DFT results

With r²SCAN+rVV10, we obtain for NH3 on a Si(100)-(2×1) slab whose dimer atoms each carry one F (0.85 intact molecules per nm²) a minimum nonbonded N(ads)···Si(surf) distance of 3.12 Å and a largest-magnitude change in N-H bond length on adsorption (signed) of 0.001 Å.
With ωB97M-V//ωB97X-D3(BJ), we obtain for the gas-phase dissociative ionization e⁻ + EtCOOH → CH3CH2CO⁺ + OH + 2 e⁻ (parent molecule: propionic acid) a thermochemical threshold E_th(0 K) of 11.38 eV.
Calculations on an O atom (bonded to 4 In at 2.07 to 2.21 Å) in amorphous In2O3 (defect-free, quenched sample 3) with LAK on r²SCAN geometries (remark: such values missed their lab check; a learned potential made the glass; the sign means little, as η is near 1) yield a ¹⁷O C_Q of -2.57 MHz.
With DFT-PBEsol, we obtain for a single Cu adatom on 1 ML pseudomorphic Ru/Ta(110) (remark: the clean slab's structure differs between functionals; the added element's arrangement is assumed) an adatom–Ru bond length (shortest) at the lowest-barrier diffusion transition state of 2.39 Å, a saddle-point height over the outermost atom of the clean surface, lowest-energy hopping path of 0.86 Å, a Bader charge at the transition state of the lowest-barrier hop of -0.10 e and an adatom local spin magnetic moment, magnitude, by Hirshfeld analysis at the saddle of the minimum-barrier hop of 0.00 μ_B.
Calculations on Al(Ni) in Ni2Al3 (P-3m1) with PBEsol + dilute-defect thermodynamics (remark: not checked against measurements) yield an effective formation energy at 300 °C in the stoichiometric crystal of 0.52 eV, an E_f^eff (300 °C, 0.2 at.% excess Al) of -0.01 eV and an E_f^eff (300 °C, 0.2 at.% excess Ni) of 1.40 eV.
With DFT-HSE06, we obtain for the Vac(Ge)–F(i) complex in diamond-cubic Ge (at the measured lattice, charge -2, spin 1/2, about C1 symmetry, nucleus: Ge with 4 Ge at 2.46 to 2.52 Å, 2.52 Å from the atom with the most spin) (remark: probably depends on the cell's size; sensitive to the k-mesh; rough, as it's sensitive to the k-mesh; the isotropic part lacks core polarization) a ⁷³Ge hyperfine principal value A_1 (ordered by increasing magnitude) of -19.1 MHz, a ⁷³Ge hyperfine principal value A_2 (ordered by magnitude) of -20.0 MHz and a ⁷³Ge A-tensor eigenvalue of largest magnitude of -27.8 MHz.
With rev-vdW-DF2//r²SCAN+rVV10, we obtain for the reaction AlMe2(OiPr) → C5H12AlO* + H* (by C-H scission, with the H going to the surface's N; AlMe2(OiPr) = isopropoxodimethylaluminium) on bare (100) face of TiN (1.16 nm² surface unit cell) (remark: r2SCAN+rVV10 missed its lab check on barriers) a transition-state energy relative to the adsorbed state of 1.39 eV and an apparent activation energy relative to the separated reactants of -1.05 eV.
Calculations on an O atom (bonded to 1 Ga and 3 Zn; 3.76 Å from the defect) at an O vacancy (charge 0; the missing O was bonded to 1 In, 1 Ga and 2 Zn; nearest metals Ga at 1.5 Å, Zn at 1.7 Å, In at 2.3 Å, Zn at 2.6 Å and Zn at 3.3 Å) in InGaZnO4 in the amorphous state with HSE06 on r²SCAN geometries (remark: such values missed their lab check; a learned potential made the glass) yield a ¹⁷O C_Q of 2.40 MHz.
Calculations on a single Au adatom on θ-TaN(0001), with a full layer of NH in the places of the next N (prior to any reaction with the substrate) with RPBE (remark: the same calculation in r2SCAN+rVV10 missed its lab check; an idealized termination) yield an E_bind vs. free atom (> 0 if bound) of 0.77 eV.
With rev-vdW-DF2//r²SCAN+rVV10, we obtain for the reaction HF(g) → HF(surface, split or whole) on hydroxylated α-cristobalite SiO2(101) with 4.9 single silanols per nm², after adsorption of 1.2 HF per nm² (surface unit cell of 1.63 nm²) (remark: not checked against measurements) a mean differential reaction energy over the range from zero to this coverage of -0.97 eV and an average reaction energy from 0.6 per nm² to this coverage of -0.99 eV.
With optB88-vdW on rev-vdW-DF2 geometries, we obtain for an ordered monolayer of the thiol C2H6S (R-SH → RS* + ½ H2, R = ethyl) on Ni(111) (clean surface) (4.81 molecules/nm², 1 per cell) (remark: this kind of calculation missed its lab check; such changes were mostly too negative; noisy by about 0.05 eV) a work function change upon coating of -2.02 eV.
With PBEsol on r²SCAN+rVV10 geometries, we obtain for R3c LiNb0.750Ta0.250O3 with a 180° domain wall on (11-20) (the Y wall, one random arrangement of 220 sites) (remark: not checked against measurements) a domain wall energy density of 123 mJ/m² and an average activation energy per unit wall area for moving a flat domain wall by one step of 28 mJ/m².
With a mean-field microkinetic model on r²SCAN+rVV10//rev-vdW-DF2 (worse than guessing on published processes), we obtain for Mo thermal ALD on Mo(321) (precursor: Mo(allyl)Cp(CO)2, reactant: O3) (doses: 10 Pa for 2 s then 100 Pa for 10 s, with 5 s purges) (remark: this model missed its lab check; every site acts as a step edge in the model; the precursor already loosens a ligand as it lands; the model has no sink for the precursor's carbon, so any that stays limits growth; no sign that the precursor is stable; saturation is unsure, as dense layers rebuild the surface) an upper bound of the ALD temperature window, 50–400 °C scan of 400 °C.
With rev-vdW-DF2, we obtain for AlF3 adsorbed on the Al-terminated Al3Ta(110) surface a minimum bond length from adsorbed-species aluminum to surface tantalum of 2.75 Å, a shortest aluminum-aluminum bond from adsorbate to surface of 2.82 Å, a minimum bond length from adsorbed-species fluorine to surface aluminum of 1.91 Å and a longest intra-adsorbate Al-F bond length of 1.83 Å.
With RPBE//rev-vdW-DF2, we obtain for PH3* → PH2* + H* on Ir(111) (remark: not checked against measurements) a reaction energy for separately adsorbed reactants and products of -0.65 eV.
With HSE06 on r²SCAN+rVV10 geometries, we obtain for an isolated slab with 6 metal-atom layers built from bulk ferroelectric Pca21 ZrO2 in the (001) orientation (polar c axis, 27 Å² surface cell with 4 H2O adsorbed per face and 1 H⁺ moved from the P+ face to the P− face) (remark: not checked against measurements; some molecules are loosely bound and turn easily; sensitive to the arrangement of H; the k-mesh can miss a band edge) a χ (bulk CBM, P⁺ surface) of 1.86 eV and an electron affinity of the P− face measured from the bulk E_C of 1.97 eV.
Calculations on surface decomposition of CH3CHCH2* to CH2CHCH2* + H* on the Al termination of θ-CuAl2(001) with optB88-vdW//rev-vdW-DF2 (remark: not checked against measurements) yield a reaction energy for separately adsorbed reactants and products of 0.16 eV.
With rev-vdW-DF2, we obtain for the reaction CCN* → CN* + C* on Al/Co-terminated CoAl(110) a breaking C–C bond length in the transition state of 1.68 Å, an abs(ν_imag) at the TS, rigid slab of 322 cm^-1, a net adsorbate charge at the transition state from Bader analysis of -1.65 e and a ZPVE correction to the forward barrier height of -0.05 eV.
Calculations on the gas-phase dissociative ionization e⁻ + AlH2(hmds) → AlH2 + hmds⁺ (rearranged) + 2 e⁻ (hmds: bis(trimethylsilyl)amido) with r²SCAN-D4//ωB97X-D3(BJ) (remark: not checked against measurements) yield a thermochemical threshold E_th(0 K) of 10.26 eV.
With PBE0-D3(BJ)//ωB97X-D3(BJ), we obtain for a ligand-exchange intermediate for RhCl(PF3)2(g) + BH3(g) → RhH(PF3)2(g) + BH2Cl(g) (2S+1 = 1, both reactant-side and product-side bonds present) (remark: not checked against measurements) an enthalpy relative to the separated reactants at 298 K of -183.7 kJ mol⁻¹.
Calculations on the gas-phase oxidative addition CuCl + CH4 → CuH(CH3)Cl with r²SCAN-D4//ωB97X-D3(BJ) (remark: the same calculation in ωB97M-V missed its lab check on transition metals' reaction enthalpies; a species has a lower, rearranged form) yield a ΔH_rxn at 298 K of 183.0 kJ mol⁻¹.
Calculations on the gas-phase reaction RhH(CO)4 → RhH(CO)3 + CO with optB88-vdW//PBE0-D3(BJ) (remark: not checked against measurements) yield an enthalpy of reaction at 298 K of 84.3 kJ mol⁻¹.
Calculations on an extra Cu atom in amorphous W50Si20N30 (relaxed from the largest voids, mean over sites) with PBEsol on r²SCAN geometries (remark: not checked against measurements; a learned potential made the glass; the glass settled further at some sites) yield a heat of solution relative to bulk Cu of 0.56 eV.
With r²SCAN+rVV10, we obtain for an N atom (in C6H17N3Si; bonded to 2 C and Si) of reacted SiH(NMe2)3 (split into C6H18N3Si (on W) and H (on W)) on bare W(110) (coverage 0.88 per nm²) (remark: other products may be lower) a bond distance R(N–C) of 1.45 Å, a bond distance R(N–Si) of 1.73 Å and a height relative to the topmost heavy atom of the surface before adsorption of 3.7 Å.
With r²SCAN-D4//ωB97X-D3(BJ), we obtain for the gas-phase dissociation SiF2(OH)2 → SiF2(OH) + OH (remark: not checked against measurements) a bond dissociation energy D_0 of 5.67 eV.
With HSE06 (relaxed in HSE06), we obtain for interstitial O2 in a-InGaZnO with In:Ga:Zn = 2:1:3 (site beside a cavity, triplet O2 when q = 0, no metal–O bond at either end) (remark: a learned potential made the glass; not checked against measurements, and a related check on crystals missed; one site in one model) a charge-state transition level (0/−2) under the CBM of 0.41 eV, a charge-state transition level (0/−1) under the CBM of 0.20 eV and a charge-state transition level (−1/−2) under the CBM of 0.62 eV.
Calculations on O2 on the rutile SnO2 (110) surface, bare (0.78 intact molecules per nm²) with RPBE-D3//r²SCAN+rVV10 (remark: not checked against measurements; depends on the slab's thickness) yield an energy of adsorption, negative when adsorption is favorable of -0.13 eV.
Calculations on an adatom of fluorine on the (111)-oriented rhodium surface (1.8 × 10¹⁴ F atoms/cm², lowest-energy position) with rev-vdW-DF2 (remark: this method missed its lab check on pure metals) yield an adsorption energy (F taken from gaseous HF minus ½ H2, negative if exothermic) of 0.03 eV.
Calculations on O vacancy near the amorphous HfO2/amorphous Al2O3 interface (1.9 Å into the amorphous Al2O3 from interface 1, total charge 0, reaction: the O vacancy + H2 → 2 H on its cations) with r²SCAN+rVV10 (remark: one path at one site in one model; not checked against measurements) yield an activation barrier in the forward direction of 0.79 eV, an energy of the transition state relative to the final state of 2.03 eV and a reaction energy of -1.24 eV.
Calculations on a surface Ni atom (bonded to 6 Si; 1.4 Å below the surface's top heavy atom; one of 4 alike) of pristine NiSi(010) in the Pnma setting with b as the smallest lattice parameter with r²SCAN ΔSCF on r²SCAN+rVV10 geometries (remark: its lab check passed, but had no case like this; the thin slab distorts; the surface is metastable, as it has a lower form; its calibration, in a metal, may not carry over) yield a binding energy of the Ni 2p3/2 photoemission line (zero at the Fermi level, calibrated using one measured line) of 853.49 eV.
With r²SCAN with HSE06 band edges, we obtain for Mo(i) in zinc-blende GaAs (remark: a lower state may be missing; spin-orbit coupling matters here, and is left out; less sure for a partly filled d or f shell) a charge-state transition level (+2/+1) referenced to the VBM of 0.33 eV, a charge-state transition level (+2/+1) under the CBM of 1.03 eV, a charge-state transition level (+1/0) referenced to the VBM of 0.76 eV and a charge-state transition level (+1/0) under the CBM of 0.59 eV.
With HSE06 ΔSCF on r²SCAN+rVV10 geometries, we obtain for a surface O atom (bonded to H and 2 Al, and to N of the adsorbate; donating 2 H bonds to O; level with the adsorbate-free surface's top heavy atom) beside intact adsorbed NH on α-Al2O3 (0001) (hydroxylated, bridging OH: 15.3 nm⁻²) (adsorbed at a surface density of 0.73 × 10¹⁴ per cm²) (remark: at best metastable, as a reacted form is lower) an O 1s binding energy (referenced to the vacuum level of the adsorbate-free surface, calibrated to one measured line) of 537.42 eV and a XPS chemical shift of O 1s from the substrate component of 3.27 eV.